According to r2SCAN meta-GGA, Zr4InSbN2 in P-6m2, no. 187 has an interband ε2 (0.5 eV) of 61, an interband ε2 (0.75 eV) of 37, an interband ε2 (1 eV) of 30, an interband ε2 (1.25 eV) of 28, an interband ε2 (1.5 eV) of 24 and an interband ε2 (2 eV) of 21.

At the r2SCAN meta-GGA level, Sc4Ir3Zn in I4/mmm shows an interband ε2 (0.5 eV) of 75, an interband ε2 (0.75 eV) of 54, an interband ε2 (1 eV) of 50, an interband ε2 (1.25 eV) of 42, an interband ε2 (1.5 eV) of 22 and an interband ε2 (2 eV) of 10.

According to r2SCAN meta-GGA, CaYGa6 intermetallic in Pmm2, no. 25 has an interband ε2 (0.5 eV) of 97, an interband ε2 (0.75 eV) of 51, an interband ε2 (1 eV) of 42, an interband ε2 (1.25 eV) of 41, an interband ε2 (1.5 eV) of 41 and an interband ε2 (2 eV) of 27.

At the r2SCAN meta-GGA level, PtRuO4 (platinum ruthenium oxide) in Cmmm, no. 65 shows an interband ε2 (0.5 eV) of 3.4, an interband ε2 (0.75 eV) of 2.5, an interband ε2 (1 eV) of 9.6, an interband ε2 (1.25 eV) of 10, an interband ε2 (1.5 eV) of 11 and an interband ε2 (2 eV) of 8.5.

According to r2SCAN meta-GGA, Y4Rh7Sb6 (yttrium rhodium antimonide) in Im-3m, no. 229 has an interband ε2 (0.5 eV) of 34, an interband ε2 (0.75 eV) of 38, an interband ε2 (1 eV) of 28, an interband ε2 (1.25 eV) of 30, an interband ε2 (1.5 eV) of 22 and an interband ε2 (2 eV) of 19.

At the r2SCAN meta-GGA level, Sr2CoGaN (strontium cobalt gallium nitride) in P4/mmm, no. 123 shows an interband ε2 (0.5 eV) of 30, an interband ε2 (0.75 eV) of 36, an interband ε2 (1 eV) of 38, an interband ε2 (1.25 eV) of 20, an interband ε2 (1.5 eV) of 11 and an interband ε2 (2 eV) of 8.5.

According to r2SCAN meta-GGA, Mg2Pd9As (magnesium palladium arsenide) in P4/mmm, no. 123 has an interband ε2 (0.5 eV) of 80, an interband ε2 (0.75 eV) of 54, an interband ε2 (1 eV) of 38, an interband ε2 (1.25 eV) of 34, an interband ε2 (1.5 eV) of 31 and an interband ε2 (2 eV) of 25.

At the r2SCAN meta-GGA level, Fe6RhPt intermetallic in P4/mmm, no. 123 shows an interband ε2 (3 eV) of 16 and an interband ε2 (5 eV) of 6.7.